DFT results

pseudomorphic Si0.5Ge0.5 on Si(001), Ge atom (bonded to 2 Si at 2.40 Å and 1 Ge at 2.58 Å; 2.1 Å from the defect's centre; 2.1 Å into the Si0.5Ge0.5 from the interface) at a Ge vacancy (charge 0; 0.7 Å into the Si0.5Ge0.5 from the interface) in a stack / DFT-HSE06 (remark: one small model of the interface; includes a wider rearrangement of the stack; atoms move off their sites) / Ge IAO charge (ground state): -0.06 e